crystal; symmetry; system; method; result
Mg2SrAs2; #164; -; Boltzmann equation in r2SCAN; "off-diagonal share of the lattice thermal conductivity at 300 K from r2SCAN Boltzmann transport 0.85 %; lattice thermal conductivity anisotropy ratio κ_max/κ_min at 300 K (BTE, r2SCAN) 1.09; minimum principal component of κ_ph(300 K) from the BTE at the r²SCAN level 7.65 W/(m·K); mean phonon Γ/ω (r2SCAN, 300 K) 0.9 %; r2SCAN BTE lattice thermal conductivity at 300 K, averaged over x, y and z 8.08 W/(m·K)"
Ag3Se4Cl; #160; -; HSEsol; atomic volume 26.3 Å^3/atom
Rh7Zr4Si6; #229; -; DFT (r2SCAN); atomic volume 15.3 Å^3/atom
Cd2PI; #122; -; perturbation theory (r2SCAN); high-frequency dielectric constant ε_∞ used in the AMSET calculation 6.2
TlAu2TbAs2; #164; -; DFT (r2SCAN); ΔE_f -0.62 eV/atom
ScRu2Al; P4/mmm; (100) surface; DFT (r2SCAN); E_surf 2.25 J/m²
ZnHgO2; #166; -; HSE06 with spin-orbit coupling where it matters, averaged at 300 K, over all directions; HSE06 mean hole effective mass m_h* 1.23 m_0
Th3Ge2; #127; -; r2SCAN+rVV10; "rigidity modulus 50 GPa; tensile modulus 126 GPa"